{"compound": "beta-Si3N4", "system": "silicon interstitial (Si_i), total magnetic moment 1 μB for q = +3 and 0 μB for q = +2, metastable configuration at q = +2", "method": "HISS", "remark": "this method missed its lab check", "(2+/3+) defect level above the top of the valence band [eV]": 0.79, "(2+/3+) defect level below the bottom of the conduction band [eV]": 5.84}
{"compound": "YAG (Y3Al5O12)", "space_group": "Ia-3d", "system": "Ta on Al's site, on the 16a site with 6 O neighbours at a mean 1.92 Å", "method": "r2SCAN with HSE06 band edges", "remark": "spin-orbit coupling matters here, and is left out; less sure for a partly filled d or f shell; the host's gap may be too narrow", "(+/2+) defect level above the top of the valence band [eV]": 4.71, "(+/2+) defect level below the bottom of the conduction band [eV]": 1.54, "(0/+) defect level above the top of the valence band [eV]": 5.48, "(0/+) defect level below the bottom of the conduction band [eV]": 0.77, "(−/0) defect level above the top of the valence band [eV]": 5.75, "(−/0) defect level below the bottom of the conduction band [eV]": 0.51}
{"compound": "3R-MoS2", "system": "interstitial aluminum (Al_i)", "method": "DD-RSH-CAM", "remark": "a charge may not be stable; a lower state may be missing; a less sure level; this method missed its lab check", "(2+/3+) defect level above the top of the valence band [eV]": 0.13, "(2+/3+) defect level below the bottom of the conduction band [eV]": 1.25}
{"compound": "N_O in amorphous In-Ga-Zn-O (In:Ga:Zn = 4:2:3)", "system": "oxygen position formerly bound to one zinc (1.90 Å) and two indium atoms (2.05, 2.19 Å)", "method": "HSE06", "remark": "a learned potential made the glass; not checked against measurements, and a related check on crystals missed; one site in one model; may include the glass's own relaxation", "(−/+) defect level above the top of the valence band [eV]": 1.70}
{"compound": "free-standing 2H-MoSe2 monolayer with Sc at the Mo site", "method": "rev-vdW-DF2", "remark": "such values missed their lab check", "(0/+) defect level above the top of the valence band [eV]": -0.18, "(0/+) defect level below the bottom of the conduction band [eV]": 1.67, "absolute (+1/0) transition level (vacuum level = 0) [eV]": -5.71, "(−/0) defect level above the top of the valence band [eV]": 0.65, "(−/0) defect level below the bottom of the conduction band [eV]": 0.85, "absolute (0/-1) transition level (vacuum level = 0) [eV]": -4.89}
{"compound": "4H-SiC", "system": "substitutional aluminum on the carbon site (Al_C), substitutional site 2b, coordination number 4 with Si ligands, mean bond length at the site 1.88 Å", "method": "DD-RSH-CAM", "remark": "a lower state may be missing; a charge may not be stable; this method missed its lab check", "(2+/3+) defect level above the top of the valence band [eV]": 0.74, "(2+/3+) defect level below the bottom of the conduction band [eV]": 2.59, "(+/2+) defect level above the top of the valence band [eV]": 0.89, "(+/2+) defect level below the bottom of the conduction band [eV]": 2.45}
{"compound": "interstitial Mn inside the layer in free-standing monolayer 2H-WS2", "method": "dielectric-dependent range-separated hybrid r2SCAN", "remark": "the same atoms are lower as another defect; such values missed their lab check", "(0/+) defect level above the top of the valence band [eV]": 1.64, "(0/+) defect level below the bottom of the conduction band [eV]": 1.29, "absolute (+1/0) transition level (vacuum level = 0) [eV]": -4.79, "(−/0) defect level above the top of the valence band [eV]": 1.93, "(−/0) defect level below the bottom of the conduction band [eV]": 1.00, "absolute (0/-1) transition level (vacuum level = 0) [eV]": -4.50}
{"compound": "bixbyite Y2O3", "system": "substitutional tungsten on the yttrium site (W_Y), lattice site of multiplicity 8 and Wyckoff letter a, bonded to 6 O, bond lengths averaging 2.28 Å", "method": "r2SCAN with HSE06 band edges", "remark": "spin-orbit coupling matters here, and is left out; less sure for a partly filled d or f shell; the carriers may be the host's own; a charge may not be stable; the host's gap may be too narrow", "(−/0) defect level above the top of the valence band [eV]": 5.43, "(−/0) defect level below the bottom of the conduction band [eV]": 0.22}
{"compound": "ZnSe", "system": "substitutional titanium on the zinc site (Ti_Zn)", "method": "DD-RSH-CAM", "remark": "less sure for a partly filled d or f shell; this method missed its lab check", "(0/+) defect level above the top of the valence band [eV]": 1.57, "(0/+) defect level below the bottom of the conduction band [eV]": 1.51, "expt.": "ZnSe (F-43m): defect level above the valence band = 1.75 eV (for Ti, donor (0/+), substitutional on cation site)"}
{"compound": "wurtzite BeO", "system": "hydrogen-hydrogen pair (H_i–H_i), most favourable atomic arrangement for each defect charge", "method": "HSE06", "remark": "the pair may not be bound; not checked against measurements", "(0/2+) defect level above the top of the valence band [eV]": 3.97, "pressure coefficient of the (+2/0) transition level relative to the valence band maximum [meV/GPa]": -7, "pressure coefficient of the (+2/0) transition level relative to the conduction band, as depth below the CBM [meV/GPa]": 57}
{"compound": "Ta3N5", "space_group": "Cmcm", "system": "F on N's site, on the 8f site with 3 Ta neighbours at a mean 2.01 Å", "method": "r2SCAN with HSE06 band edges + a hydrogenic model with r2SCAN's band mass", "(+/2+) defect level above the top of the valence band [eV]": 2.26, "(+/2+) defect level below the bottom of the conduction band [eV]": 0.01, "(0/+) defect level above the top of the valence band [eV]": 2.27, "(0/+) defect level below the bottom of the conduction band [eV]": 0.00}
{"compound": "AlAs", "system": "carbon-hydrogen pair (C_As–H_i), most favourable atomic arrangement for each defect charge", "method": "DD-r2SCAN", "remark": "not checked against measurements", "(2−/0) defect level above the top of the valence band [eV]": 1.72, "pressure coefficient of the (0/-2) transition level relative to the valence band maximum [meV/GPa]": -33, "pressure coefficient of the (0/-2) transition level relative to the conduction band, as depth below the CBM [meV/GPa]": 15}
{"compound": "tetragonal rutile SnO2", "system": "substitutional silicon on the tin site (Si_Sn)", "method": "DD-RSH-CAM", "remark": "the host's gap may be too wide", "(0/+) defect level above the top of the valence band [eV]": 1.80, "(0/+) defect level below the bottom of the conduction band [eV]": 2.34}
{"compound": "β-Ga2O3", "space_group": "C2/m", "system": "vacancy of Ga, on the Ga site with 4 O neighbours at a mean 1.84 Å, net spin 1 μB at charge 0 and 2 μB at charge -1, in a metastable form at charge 0", "method": "r2SCAN", "remark": "one charge is never the lowest (negative U); may be a broken-symmetry spin state; this method missed its lab check", "(−/0) defect level above the top of the valence band [eV]": 0.43, "(−/0) defect level below the bottom of the conduction band [eV]": 2.59}
{"compound": "ferroelectric TaLiO3", "system": "substitutional ruthenium on the tantalum site (Ru_Ta)", "method": "r2SCAN with HSE06 band edges", "remark": "less sure for a partly filled d or f shell; a charge may not be stable; the host's gap is unsure", "(2+/3+) defect level above the top of the valence band [eV]": 1.23, "(2+/3+) defect level below the bottom of the conduction band [eV]": 4.20, "(+/2+) defect level above the top of the valence band [eV]": 1.35, "(+/2+) defect level below the bottom of the conduction band [eV]": 4.08, "(0/+) defect level above the top of the valence band [eV]": 1.57, "(0/+) defect level below the bottom of the conduction band [eV]": 3.86}
{"compound": "Ge", "system": "arsenic-phosphorus pair (As_Ge–P_Ge), most favourable atomic arrangement for each defect charge", "method": "r2SCAN", "remark": "the pair may not be bound", "(0/+) defect level above the top of the valence band [eV]": 0.21, "pressure coefficient of the (+1/0) transition level relative to the valence band maximum [meV/GPa]": -7, "pressure coefficient of the (+1/0) transition level relative to the conduction band, as depth below the CBM [meV/GPa]": 54}
{"compound": "cubic BP", "system": "substitutional sodium on the boron site (Na_B)", "method": "DD-RSH-CAM", "remark": "not converged with the cell's size", "(0/+) defect level above the top of the valence band [eV]": 0.58, "(0/+) defect level below the bottom of the conduction band [eV]": 1.37, "(−/0) defect level above the top of the valence band [eV]": 1.38, "(−/0) defect level below the bottom of the conduction band [eV]": 0.57}
{"compound": "zinc-blende SiGe", "space_group": "F-43m", "system": "interstitial Co, an ordered alloy, net spin 2 μB at charge +1 and 3 μB at charge 0", "method": "DD-r2SCAN", "(0/+) defect level above the top of the valence band [eV]": 0.93, "(0/+) defect level below the bottom of the conduction band [eV]": 0.17}
{"compound": "HfSiO4", "space_group": "I4_1/amd, No. 141", "system": "substitutional copper on the hafnium site (Cu_Hf), most favourable atomic arrangement for each defect charge", "method": "DD-r2SCAN", "remark": "not checked against measurements", "(3−/2−) defect level above the top of the valence band [eV]": 6.49, "pressure coefficient of the (-2/-3) transition level relative to the valence band maximum [meV/GPa]": 55, "pressure coefficient of the (-2/-3) transition level relative to the conduction band, as depth below the CBM [meV/GPa]": -31}
{"compound": "α-Al2O3", "space_group": "R-3c, No. 167", "system": "substitutional iron on the aluminum site (Fe_Al), most favourable atomic arrangement for each defect charge", "method": "DD-r2SCAN", "remark": "not checked against measurements", "(0/+) defect level above the top of the valence band [eV]": 1.29, "pressure coefficient of the (+1/0) transition level relative to the valence band maximum [meV/GPa]": 24, "pressure coefficient of the (+1/0) transition level relative to the conduction band, as depth below the CBM [meV/GPa]": 26}
{"compound": "C", "space_group": "Fd-3m, No. 227", "system": "interstitial platinum (Pt_i)", "method": "r2SCAN with HSE06 band edges", "remark": "a lower state may be missing; spin-orbit coupling matters here, and is left out; less sure for a partly filled d or f shell; a charge may not be stable; the host's gap may be too narrow; not converged with the cell's size", "(2−/−) defect level above the top of the valence band [eV]": 5.09, "(2−/−) defect level below the bottom of the conduction band [eV]": 0.21}
{"compound": "Cl_ad on free-standing ML β-As", "method": "r2SCAN+rVV10 + spin-orbit coupling", "remark": "such values missed their lab check", "(0/+) defect level above the top of the valence band [eV]": 0.33, "(0/+) defect level below the bottom of the conduction band [eV]": 1.47, "absolute (+1/0) transition level (vacuum level = 0) [eV]": -5.22, "(−/0) defect level above the top of the valence band [eV]": 0.87, "(−/0) defect level below the bottom of the conduction band [eV]": 0.92, "absolute (0/-1) transition level (vacuum level = 0) [eV]": -4.67}
{"compound": "O2_Te defect in free-standing single-layer 2H-MoTe2", "method": "dielectric-dependent range-separated hybrid r2SCAN", "remark": "the defect holds the carrier little better than the perfect sheet does; such values missed their lab check", "(2−/−) defect level above the top of the valence band [eV]": 2.19, "(2−/−) defect level below the bottom of the conduction band [eV]": -0.28, "absolute (-1/-2) transition level (vacuum level = 0) [eV]": -3.21}
{"compound": "an adatom of Al on free-standing monolayer 1T-PtS2", "method": "r2SCAN+rVV10 + spin-orbit coupling", "remark": "the same atoms are lower as another defect; such values missed their lab check", "(+/2+) defect level above the top of the valence band [eV]": -0.49, "(+/2+) defect level below the bottom of the conduction band [eV]": 2.50, "absolute (+2/+1) transition level (vacuum level = 0) [eV]": -7.09, "(0/+) defect level above the top of the valence band [eV]": 0.91, "(0/+) defect level below the bottom of the conduction band [eV]": 1.11, "absolute (+1/0) transition level (vacuum level = 0) [eV]": -5.69}
{"compound": "cuprite Cu2O", "system": "chlorine-hydrogen pair (Cl_O–H_i), most favourable atomic arrangement for each defect charge", "method": "HSE06", "remark": "not checked against measurements", "(0/+) defect level above the top of the valence band [eV]": 0.41, "pressure coefficient of the (+1/0) transition level relative to the valence band maximum [meV/GPa]": -1, "pressure coefficient of the (+1/0) transition level relative to the conduction band, as depth below the CBM [meV/GPa]": 25}
{"compound": "Si substitutional at the Se site of freestanding single-layer InSe", "method": "HSE06", "remark": "a charge is only barely stable; such values missed their lab check", "(+/2+) defect level above the top of the valence band [eV]": 0.01, "(+/2+) defect level below the bottom of the conduction band [eV]": 2.26, "absolute (+2/+1) transition level (vacuum level = 0) [eV]": -6.42}
{"compound": "HfZrO4", "space_group": "P21", "system": "interstitial C, an ordered alloy", "method": "G₀W₀@r2SCAN + r2SCAN relaxation energies", "remark": "a lower state may be missing; a charge may not be stable; the host's gap may be too narrow; not converged with the cell's size; not checked against measurements", "(+/2+) defect level above the top of the valence band [eV]": 3.43, "(0/+) defect level above the top of the valence band [eV]": 3.34, "(−/0) defect level above the top of the valence band [eV]": 3.62}
{"compound": "MgO", "space_group": "Fm-3m", "system": "Cr on Mg's site, in its lowest form at each charge", "method": "HSE06", "remark": "not checked against measurements", "(+/2+) defect level above the top of the valence band [eV]": 0.58, "pressure coefficient of the (+2/+1) transition level relative to the valence band maximum [meV/GPa]": -11, "pressure coefficient of the (+2/+1) transition level relative to the conduction band, as depth below the CBM [meV/GPa]": 75}
{"compound": "InAs", "system": "interstitial chromium (Cr_i)", "method": "DD-RSH-CAM", "remark": "a lower state may be missing; spin-orbit coupling matters here, and is left out; less sure for a partly filled d or f shell; a charge may not be stable; this method missed its lab check", "(+/2+) defect level above the top of the valence band [eV]": 0.05, "(+/2+) defect level below the bottom of the conduction band [eV]": 0.49}
{"compound": "Si", "system": "substitutional platinum atom (Pt_Si), net spin moment: 0 μB for charge +2, 1 μB for charge +1", "method": "HSE06", "(+/2+) defect level above the top of the valence band [eV]": 0.04, "(+/2+) defect level below the bottom of the conduction band [eV]": 1.10, "expt.": "Si (Fd-3m): defect level above the valence band = 0.08 eV (single crystal, for Pt, double donor, substitutional, average of measurements, DLTS), defect level above the valence band = 0.08 eV (for Pt, double donor, substitutional)"}
{"compound": "Cl_Zr in free-standing monolayer β-ZrNCl", "method": "dielectric-dependent range-separated hybrid r2SCAN", "remark": "the same atoms are lower as another defect; an unsure charge correction; such values missed their lab check", "(+/2+) defect level above the top of the valence band [eV]": 0.87, "(+/2+) defect level below the bottom of the conduction band [eV]": 3.01, "absolute (+2/+1) transition level (vacuum level = 0) [eV]": -7.10}
{"compound": "h-BN", "system": "substitutional rhenium on the boron site (Re_B)", "method": "HSE06", "remark": "spin-orbit coupling matters here, and is left out; less sure for a partly filled d or f shell; the host's gap may be too narrow", "(+/2+) defect level above the top of the valence band [eV]": 1.08, "(+/2+) defect level below the bottom of the conduction band [eV]": 4.44, "(0/+) defect level above the top of the valence band [eV]": 2.27, "(0/+) defect level below the bottom of the conduction band [eV]": 3.24, "(−/0) defect level above the top of the valence band [eV]": 3.96, "(−/0) defect level below the bottom of the conduction band [eV]": 1.55}